DFT results

CrFe5Al4 (space group P4/mmm) by DFT-PBEsol → lattice parameter a 2.812 angstrom, unit-cell edge length c 14.26 angstrom, volumetric mass density 6.469 g/cm^3, average nearest-neighbour interatomic distance 2.427 angstrom